{"compound": "CGe3Nb2Si2", "space_group": "#38", "method": "PBEsol", "formation energy [eV/atom]": 0.47}
{"compound": "O6Pb2RuTi", "space_group": "#87", "method": "SevenNet-l3i5 (machine-learned potential)", "formation energy [eV/atom]": -1.62}